Simulation summary

rev-vdW-DF2//r2SCAN+rVV10 gives MoF6 adsorbed on a full inhibitor layer of acetic acid (bound by AcOH + OH* → C2H3O2* + H2O; 5.4 per nm²) on amorphous Al2O3 surface with an OH density of 7.2 nm⁻² (1.11 nm² supercell) (remark: not checked against measurements; one patch of a glass that a learned potential made; the reference layer relaxed to a lower form; the slab has a lower form) an energy change on adsorption of the intact molecule (negative if bound) of -0.25 eV.